[r²SCAN] NaSrCu2P2 [P-6m2, no. 187]: E_form = -0.6 eV per atom
[r²SCAN+rVV10] Ba2ZnSb2 [Ibam, no. 72]: low-frequency dielectric constant = 19
[r²SCAN with spin-orbit coupling] LiBa2LaPb2 [P-4m2]: signed inversion gap at the r2SCAN level (positive if normal, negative if inverted) = -0.15 eV
[r²SCAN+rVV10] BaSi2Se5 [Pnma, no. 62]: calculated Kane energy parameter of the lowest vertical band-to-band transition = 0.00 eV